- Ru2N (Pnnm): GGA-PBEsol formation enthalpy 0.33 eV/atom
- KTaO3 (R-3): r²SCAN (remark: doubtful) lowest optical phonon frequency at Γ (imaginary shown as negative) 97.35 cm^-1
- Cd4SO3 (Cm): GGA-PBEsol Voigt–Reuss–Hill shear modulus 9.90 GPa, polycrystalline Young's modulus (Hill) 27.75 GPa, maximum zone-centre vibrational frequency of the computational cell 432.4 cm^-1, alloy formation enthalpy from the P63mc parent compounds CdS and CdO 51.78 meV per atom
- PdNiAs (P-62m): HSE12s mean atomic volume 13.4 A^3/atom
- SnHg2SiSb4 (I-4): HSE06 formation enthalpy 0.03 eV/atom
- RhNaS2 (R-3m): r²SCAN mean atomic volume 17.6 A^3/atom
- SnCs2GeF2Br4 (Pm): HSE06 calculated E_gap 3.56 eV
- PbGeSi4 (P3m1): LDA mean atomic volume 23.0 A^3/atom
- AlTlCu2S4 (I-42m): PET-OMat-S (machine-learned potential) compression modulus 66 GPa
- AlCr2Mo (Fm-3m): AM05 electronic density of states near the Fermi level (within about 0.2 eV) 0.547 states/eV per atom, ⟨vF⟩ 2.105 10⁵ m/s, spin polarisation near the Fermi level -6.19 %, largest local magnetic moment (spin contribution) 1.589 μB
- CdSiN2 (I-42d), at 5 GPa: r²SCAN εs 10.5
- TiWS2Se2 (R3m), on the lattice of WSnS2Se2: HSE06 electronic density of states near the Fermi level (within about 0.2 eV) 0.236 states/eV per atom
- Sc2O2BrI (P4mm): r2SCAN+D3(BJ) hole effective mass (harmonic mean over directions) 0.578 m0
- ordered AlAs0.25Sb0.75 (P-4m2), -2% uniaxial strain along [100]: RS-DDH calculated lowest direct bandgap 1.280 eV
- IrNi2Co9 (P-62m): SOGGA11 formation enthalpy -0.01 eV/atom
- Ga4PAsSb2 (Pmm2), +0.75% uniaxial strain along [010]: HSE06 lowest optical phonon frequency at Γ (imaginary shown as negative) 60.52 cm^-1
- CuAuAgSbSe4 (P222): PET-MAD-S 1.6 (machine-learned potential) lowest optical phonon frequency at Γ (imaginary shown as negative) -61.78 cm^-1
- B2Ga2Al3Sb7 (R3m): GGA-PBEsol (remark: without LO-TO splitting) highest Γ-point phonon frequency 536 cm^-1
- Bi2In4Ba (C2/m): PET-OMAD-S (machine-learned potential) (remark: doubtful: it relaxed to a cell whose proportions differ from the given one's by over 8%; without LO-TO splitting) highest Γ-point phonon frequency 129 cm^-1
- RuCoAl (Cmcm), +0.8% biaxial strain in the (001) plane: PET-OMat-S (machine-learned potential) total energy per atom referenced to zero strain 1.810 meV per atom, mean in-plane normal stress in the tension-positive convention 2.751 GPa
- PbSnSr2Si (Pm): HSE06 electronic density of states near the Fermi level (within about 0.2 eV) 0.297 states/eV per atom
- HfBa2O4 (I4/mmm), on the lattice of Ba2GeO4: r²SCAN lowest optical phonon frequency at Γ (imaginary shown as negative) 112.0 cm^-1, average electronic part of the relative permittivity 4.208, orientationally averaged refractive index in the long-wavelength limit 2.051, Δn (ne − no) 0.037
- Pb2STe (R-3m): GGA-PBEsol lowest optical phonon frequency at Γ (imaginary shown as negative) 32.44 cm^-1
- Ag2KSbCl6 (R-3): r²SCAN calculated E_gap 3.50 eV
- GaAlN2 (Pmn21), -4.5% biaxial strain in the (001) plane: r²SCAN maximum distance from Ga to its first-shell neighbors 1.926 Å, (001) out-of-plane strain 2.201 %
- ordered MoAs0.5P0.5 (Pmn21): PET-MAD-S 1.6 (machine-learned potential) lowest optical phonon frequency at Γ (imaginary shown as negative) 143.6 cm^-1
- In2GaAlN4 (R3m): GW (G₀W₀@r2SCAN) calculated lowest direct bandgap 1.439 eV
- Sn2BeMgP4 (I-4): PET-OMAD-S (machine-learned potential) lowest optical phonon frequency at Γ (imaginary shown as negative) 86.49 cm^-1
- GaPdRuTi (I-4m2): r²SCAN mean atomic volume 14.3 A^3/atom
- CeLiS2 (R-3m): PBEsol+SOC calculated E_gap 0.00 eV
- NiPdP (P-62m), on the lattice of FeNiP: optB88-vdW electronic density of states near the Fermi level (within about 0.2 eV) 0.518 states/eV per atom
- zirconium triselenide (P21/m), -1% uniaxial strain along [010]: r2SCAN+rVV10 calculated E_gap 0.52 eV [expt.: unstrained ZrSe3 (ZrSe3 type, P21/m): optical gap = 1.2 eV (optical absorption)]